compound, symmetry, case, lab value, method, remark, result
Ca2 O16 Zr7, No. 148, "(0001) surface, 3 O termination above 3 Zr", -, r2SCAN, -, outward shift δz of outer O atoms with respect to mid-slab -0.01 Å
Ge1 Te4 Zr1, No. 36, "Sb-for-Te substitution (Sb_Te), Wyckoff position 4a (0, 0.48, 0.47)", -, r2SCAN+rVV10 with HSE06 band edges, -, number of unpaired electrons per defect of charge 0 1; number of unpaired electrons per defect of charge -1 0.00
cinnabar-type mercury selenide, -, "(11-20) surface, Hg termination above 2 Se and 2 Hg, from the bulk band edges", -, r2SCAN+rVV10, -, CBM depth below vacuum 4.52 eV
wollastonite-2M (calcium metasilicate), -, "Li-for-Ca substitution (Li_Ca), 4e site (0.03, 0.12, 0.25)", -, HSE06, further charges may be stable, E(0/-1) - E_VBM 1.03 eV; E_CBM - E(0/-1) 5.67 eV
magnesium diselenite (MgSe2O5), No. 60, vanadium-for-Mg substitution, -, HSE06, -, E(+2/+1) - E_VBM 0.39 eV; E_CBM - E(+2/+1) 4.00 eV; E(+1/0) - E_VBM 2.65 eV; E_CBM - E(+1/0) 1.74 eV; E(0/-2) - E_VBM 3.58 eV; E_CBM - E(0/-2) 0.82 eV
Bi3 La5, No. 193, "(10-11) surface, half a plane of La termination above Bi", -, r2SCAN+rVV10, -, outward shift δz of outer La atoms with respect to mid-slab -0.33 Å
Ag1 Al2 Cu1 Te4, No. 82, Te self-interstitial (Te_i), -, r2SCAN+rVV10 with HSE06 band edges, further charges may be stable, ZPL (e⁻ capture at q = +1) 1.79 eV; Franck-Condon shift dFC for capture of an electron by a center of charge +1 0.15 eV; average phonon energy for electron capture in charge state +1 22 meV; classical barrier for nonradiative electron capture in the +1 charge state 4.43 eV; peak photon energy emitted if electron capture by the +1 charge state is radiative 1.64 eV; luminescence band width at 300 K for capture of an electron by the defect with charge +1 0.22 eV
zincite (zinc oxide), -, In–S complex (In_Zn–S_O), -, r2SCAN, -, pair binding energy for In_Zn[+1] + S_O[0] -> (In_Zn-S_O)[+1] (energy released on pairing) -0.11 eV
As2 Ba1 O8 Zn2, No. 14, "F-for-O substitution (F_O), 4e site (0.44, 0.64, 0.62)", -, r2SCAN with HSE06 band edges, -, PL band width W(300 K) for hole capture by the -1 state 0.68 eV
CuIn2AsTe2, I-4m2, "(100) surface, ending in CuIn2AsTe2 over CuIn2AsTe2, from the bulk band edges", -, HSE06, -, ionization potential 5.05 eV
diamond cubic Si, Fd-3m, As on Si's site next to interstitial Cl, -, r2SCAN, -, pair binding energy for As_Si[+1] + Cl_i[+1] -> (As_Si-Cl_i)[+2] (energy released on pairing) -0.31 eV
O4 Ta1 V1, No. 13, "(1 1 1) surface, O termination above O and O", -, r2SCAN+U, -, local magnetic moment of the topmost V atoms 1.49 μB
Ni2 O7 Sc2, No. 227, "Ni vacancy defect (Vac_Ni), in equilibrium with the host's decomposition products", -, r2SCAN with HSE06 band edges, -, charge-state -4 formation energy (EF at the VB maximum) 12.57 eV
Ag1 Ba1, No. 62, "(1 0 0) surface, Ba termination above Ag", -, r2SCAN, -, outward shift δz of outer Ba atoms with respect to mid-slab -0.10 Å
Mg2ZnS3, Cc, "S vacancy, site 4a at 0.38 0.08 0.13", -, HSE06, -, E(+2/0) - E_VBM 2.20 eV; E_CBM - E(+2/0) 1.89 eV; E(0/-1) - E_VBM 3.79 eV; E_CBM - E(0/-1) 0.31 eV; E(-1/-2) - E_VBM 3.98 eV; E_CBM - E(-1/-2) 0.12 eV
Au2 Ca1 Ga4 Y1, No. 38, -, -, r2SCAN, -, electronic density of states N(EF) with SO coupling 0.22 per eV per atom
Ag2 S2 Sr1, No. 164, "(0001) surface, Ag termination above S", -, r2SCAN, -, outward shift δz of outer Ag atoms with respect to mid-slab -0.35 Å
SrPd2Al5, Immm, "(100) surface, ending in SrPd2Al5 over SrPd2Al5", -, r2SCAN, -, E_vac − EF 4.00 eV
tantalum pentoxide (Ta2O5), No. 12, "(1 0 0) surface, O termination above TaO", -, r2SCAN, -, theoretical energy gap at the surface 1.52 eV
diamond-cubic germanium, -, Cu on a lattice site (Cu_Ge), "Ge (Fd-3m): defect level above the valence band = 0.04 eV (for Cu, acceptor, first hole), defect level below the conduction band = 0.26 eV (for Cu, acceptor), defect level above the valence band = 0.33 eV (for Cu, acceptor, second of three levels), defect level below the conduction band = 0.26 eV (for Cu, substitutional acceptor, 2-/3-, Hall vs temperature)", r2SCAN with HSE06 band edges, further charges may be stable, E(0/-1) - E_VBM 0.01 eV; E_CBM - E(0/-1) 0.75 eV; E(-1/-2) - E_VBM 0.29 eV; E_CBM - E(-1/-2) 0.47 eV
TlBi2, P6/mmm, "(10-11) surface, ending in Bi over Tl", -, r2SCAN+rVV10, -, outward shift δz of outer Bi atoms with respect to mid-slab -0.12 Å
Al1 Ge1 Sr1, No. 187, "neutral Sr vacancy defect (Vac_Sr), μ_Sr at the Sr-rich limit", -, r2SCAN, -, defect formation enthalpy ΔHf 2.11 eV
Cr2O3, R-3c, "(0001) surface, ending in Cr over 3 O, from the bulk band edges", -, HSE06, -, ionization potential 5.78 eV
tantalum digermanide (TaGe2), No. 180, "(10-10) surface, half a plane of Ta termination above 2 Ge", -, r2SCAN, -, directionally averaged tensile surface stress 1.2 N/m
tin disulfide (SnS2), No. 227, Sb-for-Sn substitution (Sb_Sn), -, r2SCAN with HSE06 band edges, -, number of unpaired electrons per defect of charge +1 0.00; number of unpaired electrons per defect of charge 0 1; number of unpaired electrons per defect of charge -1 0.00
Al18 Mg3 W2, No. 227, "(1 1 0) surface, half a plane of Al termination above half a plane of MgW, 2 Al, 2 Al, half a plane of Al and Mg2WAl4", -, r2SCAN, -, directionally averaged tensile surface stress 2.0 N/m
Pd5 Zr1, No. 65, "(1 1 0) surface, half a plane of Pd termination above Pd, Pd and Zr", -, r2SCAN, -, E_surf 1.95 J m⁻²
Ba2 Ca1 H6 O16 P4, No. 14, "(0 1 1) surface, H (out of BaHO2) termination above BaO2 (out of BaHO2) and HO", -, r2SCAN, -, outward shift δz of outer H atoms with respect to mid-slab 0.02 Å
ordered ZnGe0.5Si0.5N2, No. 82, "vacancy-mediated Zn self-diffusion, ion charge: 2, path: the easiest", -, r2SCAN on a learned potential's paths, -, diffusion barrier 1.26 eV
Ca6SnO8, Fm-3m, "(100) surface, ending in Ca2SnO4 over O, from the bulk band edges", -, HSE06, -, CBM depth below vacuum 0.98 eV
scandium(III) selenide (Sc2Se3), No. 70, "Co-for-Sc substitution (Co_Sc), 16g (0.12, 0.12, 0.04)", -, r2SCAN with HSE06 band edges, -, PL band width W(300 K) for hole capture by the -2 state 0.35 eV
Ba3 O9 Sb2 Sr1, No. 2, "F-for-O substitution (F_O), Wyckoff position 2i (0.42, 0.26, 0.57)", -, HSE06, -, E(+1/-1) - E_VBM 3.49 eV; E_CBM - E(+1/-1) 1.64 eV